Computed values

1. originally adsorbate-free (001) facet of anatase TiO2 after an uptake of 10.9 HBr per nm², 1.28 nm² cell: r2SCAN+rVV10 (remark: a lower structure may exist; a rebuilt layer, which a real surface needn't reach; from a provisional projection; the starting surface has a lower form) baseline mean ICOHP per surviving O–Ti back bond, prior to modification, surface O that goes on to bond 1 added H -4.60 eV, ⟨ICOHP⟩ of intact O–Ti backbonds, after modification, surface O with 1 added H -3.72 eV
2. C54-type TiSi2(001), clean and reconstructed, after Br adsorption at 15.3 nm⁻², 1.57 nm² cell: r2SCAN+rVV10 (remark: a lower structure may exist; a rebuilt layer, which a real surface needn't reach; from a provisional projection; r2SCAN+rVV10's magnetism here may be an artefact) baseline mean ICOHP per surviving Si–Ti back bond, prior to modification, surface Si that goes on to bond 1 added Br -2.68 eV, ⟨ICOHP⟩ of intact Si–Ti backbonds, after modification, surface Si with 1 added Br -2.75 eV